Simulation summary

low-density amorphous InGaZnO₄ (4.75 g/cm³), 13 non-hydroxyl O atoms (those within 4 Å of the defect) at interstitial H (charge +1; as a hydroxyl; nearest metals Zn at 2.4 Å, In at 2.5 Å, Zn at 2.8 Å, Zn at 2.9 Å and Ga at 3.2 Å) / r²SCAN (remark: not checked against measurements; a learned potential made the glass; includes a lasting rearrangement of the glass; without the cell's charged background, about 0.2 eV higher per unit of positive charge) / mean initial-state O 1s binding-energy shift (relative to the same atoms without the defect) -0.01 eV